Calculated properties

Task: estimate the r2SCAN+rVV10 result for Na3HI2 in Pnma, orthorhombic.
Answer: magnetic moment 0.00 Bohr magnetons per atom